We ran RPBE ΔSCF on r2SCAN+rVV10 geometries on a surface Mo atom (bonded to H and 10 Mo, and to Si of the adsorbate; level with the adsorbate-free surface's top heavy atom; one of 4 alike) beside intact adsorbed Si2H6 on bare Mo(110) (coverage 0.89 per nm²) (remark: its lab check passed, but had no case like this; partly dissociated, with a bond stretched by over 18%; at best metastable, as a reacted form is lower) and found that its BE(Mo 3d5/2) relative to the Fermi edge with single-line experimental calibration is 227.63 eV and its Mo 3d5/2 CLS relative to the substrate component is -0.27 eV.